Simulation summary

- 2×1-reconstructed Si(001) with unrebonded SB steps, otherwise H-terminated, reaction BH3(g) → BH2* + H* (dissociative adsorption) at two neighbouring atoms of a step's edge (bare Si and bare Si), lateral cell area of 4.73 nm²: RPBE//r2SCAN+rVV10 (remark: not checked against measurements) E_ads of the unreacted molecule (negative = bound) -0.71 eV, energy change on going from the separated reactants to the product -1.52 eV
- low-cristobalite SiO2(101) with 4.9 single silanol groups per square nanometre, reaction O-MoOCl3* + H2O → O-MoCl3(OH)2* (addition across a double bond; following O-H* + MoOCl4 → O-MoOCl3* + HCl; the grafted Mo is bonded to one O of the surface), lateral cell area of 1.63 nm²: rev-vdW-DF2//r2SCAN+rVV10 (remark: not checked against measurements) E_ads of the unreacted molecule (negative = bound) -0.84 eV, energy change on going from the separated reactants to the product 0.15 eV, reaction energy for the lowest-energy site found, from separated reactants to product 0.07 eV